| Crystal | Symmetry | Functional | Result |
|---|---|---|---|
| Sr2HfMoO6 | P21/c | r2SCAN+U | n(Hf 5d) per atom summed over filled states 1.8; occupied Hf 5d band centre relative to the VBM -4.44 eV; n(Mo 4d) per atom summed over filled states 3.7; occupied Mo 4d band centre relative to the VBM -3.86 eV; n(O 2p) per atom summed over filled states 5.1; occupied O 2p band centre relative to the VBM -3.52 eV |
| Ni<sub>15</sub>Al<sub>4</sub>Sn | P4/mmm | r²SCAN | n(Ni 3d) per atom summed over filled states 8.9; centroid of the occupied Ni 3d PDOS (E<sub>F</sub> = 0) -2.02 eV; n(Al 3p) per atom summed over filled states 2.4; centroid of the occupied Al 3p PDOS (E<sub>F</sub> = 0) -4.34 eV; n(Sn 5s) per atom summed over filled states 1.5; centroid of the occupied Sn 5s PDOS (E<sub>F</sub> = 0) -8.58 eV |